Simulation summary

| Compound | Space group | Functional | Result |
|---|---|---|---|
| Pd4Pt3Au | C2/m | DFT-r2SCAN | states at the Fermi level per eV per atom of its element (Pd 4d) 1.36; states at the Fermi level per eV per atom of its element (Pt 5d) 1.59; states at the Fermi level per eV per atom of its element (Au 5d) 0.36 |
| TeSe | Fddd | r2SCAN+rVV10 | volume 41.2 Å³ per atom |
| K3Zn2NiF9 (potassium zinc nickel fluoride) | P-3m1 | DFT-HSE06 | calculated least direct gap 6.35 eV |
| Sc-Mg-Pt-Al compound Sc2MgPt4Al | P4/mmm | DFT-r2SCAN | electrons per atom (filled shells, Sc 3d) 1.9; band centre from the Fermi level (filled shells, Sc 3d) -3.21 eV; electrons per atom (filled shells, Pt 5d) 9.1; band centre from the Fermi level (filled shells, Pt 5d) -3.85 eV; electrons per atom (filled shells, Al 3p) 2.4; band centre from the Fermi level (filled shells, Al 3p) -4.07 eV |
| ordered Cs0.8Rb0.2I | I4/mmm | r2SCAN+rVV10 | electrons per atom (filled shells, Cs 5p) 6.0; band centre from the valence band top (filled shells, Cs 5p) -6.81 eV; electrons per atom (filled shells, Rb 4p) 6.0; band centre from the valence band top (filled shells, Rb 4p) -9.51 eV; electrons per atom (filled shells, I 5p) 5.8; band centre from the valence band top (filled shells, I 5p) -0.35 eV |
| Ba-Rh-Cu compound BaRhCu2 | R3m | DFT-r2SCAN | mean Bader basin volume (Ba) 28.9 Å³; mean Bader basin volume (Rh) 23.2 Å³; mean Bader basin volume (Cu) 17.5 Å³ |
| Nb-Ni-In compound NbNi9In2 | P4/mmm | DFT-r2SCAN | net magnetic moment 0.06 μB per atom |
| Cs3AcU2Se6 (cesium actinium uranium selenide) | C2/m | r2SCAN+rVV10 | magnetisation 0.16 T |
| Ra2ScNbO6 (radium scandium niobium oxide) | Fm-3m | DFT-r2SCAN | electrons per atom (filled shells, Sc 3d) 1.2; band centre from the valence band top (filled shells, Sc 3d) -2.27 eV; electrons per atom (filled shells, Nb 4d) 2.6; band centre from the valence band top (filled shells, Nb 4d) -3.10 eV; electrons per atom (filled shells, O 2p) 5.1; band centre from the valence band top (filled shells, O 2p) -1.67 eV |
| Sc6P3TeS2 | C2/m | DFT-r2SCAN | mean interband ε2 from 800 to 2500 nm 5.0 |
| Ba2Au2Al | C2/m | DFT-r2SCAN | nearest neighbours (Au–Al) 2.56 Å; nearest neighbours (Ba–Au) 3.32 Å |
| ordered Hf0.75Zr0.25Sb0.5P0.5 | P3m1 | DFT-r2SCAN | bulk modulus 127 GPa |